DFT results

NaAg3O2(0 1 0) slab (Ibam, #72), outermost layer half a layer of Ag, subsurface O, from the bulk band edges / DFT (r2SCAN) / electron affinity: 4.24 eV
TaNb2Ir(0 0 1) slab (P42/mmc, #131), outermost layer half a layer of Ta, subsurface Nb2Ir / DFT (r2SCAN) / work function φ: 4.17 eV
Ca2PdPtSn4 (Amm2), (100) surface, ending in half a plane of CaPd over Sn / DFT (r2SCAN) / γ_surf: 0.90 J/m2
LaCuZr2N4(1 0 0) slab (Cmcm, #63), outermost layer LaCuZr2N4, subsurface LaCuZr2N4 / DFT (r2SCAN) / mean of the two principal surface stresses (tension positive): 0.2 N/m
In3SnO6 (R-3, #148), In–Sn antisite pair, charge: 0 / DFT (r2SCAN) / formation energy of a close antisite pair: -0.59 eV
barium pernitride(0 0 1) slab (C2/c, #15), outermost layer half a layer of N, subsurface half a layer of N and Ba / DFT (r2SCAN) / Δz of surface N (positive away from the slab center): -0.33 angstrom
K2Cd(SeO3)2 (R-3m, #166), Tb at the Cd position (Tb_Cd) / r²SCAN with HSE06 band edges / luminescence band width at 300 K for capture of a hole by the defect with charge -1: 0.68 eV
yttrium oxyfluoride (Pnma, #62), O self-interstitial (O_i) / r²SCAN with HSE06 band edges / (+2/+1) thermodynamic transition level above the valence band edge: 0.85 eV / (+2/+1) thermodynamic transition level below the conduction band edge: 5.81 eV / (+1/0) thermodynamic transition level above the valence band edge: 0.96 eV / (+1/0) thermodynamic transition level below the conduction band edge: 5.70 eV / (0/-2) thermodynamic transition level above the valence band edge: 1.94 eV / (0/-2) thermodynamic transition level below the conduction band edge: 4.72 eV
MgCd2S3 (Imm2) / r²SCAN with HSE06 band edges / Fermi-level limit for hole doping measured upward from the top of the valence band: 0.20 eV / depth of the n-type pinning level below EC: -0.61 eV
CdAlSbS (R3m, #160), S vacancy (V_S), at the allowed chemical potentials that minimize its formation energy / r²SCAN+rVV10 with HSE06 band edges / formation energy ΔEf with the Fermi level at the center of the bandgap: 1.48 eV
YNiSb(1 1 1) slab (F-43m, #216), outermost layer Sb, subsurface Ni, from the bulk band edges / hybrid DFT (HSE06) / electron affinity: 4.67 eV
α-alumina (R-3c, #167), C–vacancy complex (C_Al–V_O) / hybrid DFT (HSE06) (remark: C_Al–v_O(-2) can rearrange into a lower defect; C_Al–v_O can rearrange into a lower defect) / metastable (-2/-3) thermodynamic transition level above the valence band edge: 7.06 eV / metastable (-2/-3) thermodynamic transition level below the conduction band edge: 1.05 eV
ZB indium phosphide, Ga at the P position (Ga_P) / hybrid DFT (HSE06) (remark: another spin is within 0.1 eV) / spin magnetic moment in the 0 charge state: 2 μ_B
La3Ni4P4O2(1013) slab (I4/mmm, #139), outermost layer NiP (out of Ni2P2O), subsurface NiP (out of Ni2P2O), La, NiP (out of Ni2P2O), NiP (out of Ni2P2O), La, Ni2P2 (out of Ni2P2O), Ni2P2 (out of Ni2P2O) and La / DFT (r2SCAN) / work function φ: 4.01 eV
YCuSe2 (P2/m), Se vacancy, site 2n at 0.26 0.5 0.17, in the growth that favours it most / r²SCAN with HSE06 band edges / formation energy ΔEf with the Fermi level at the center of the bandgap: 3.38 eV
Y2CoRu3(0001) slab (R-3m, #166), outermost layer half a layer of Co, subsurface Y / DFT (r2SCAN) / Δz of surface Co (positive away from the slab center): -0.27 angstrom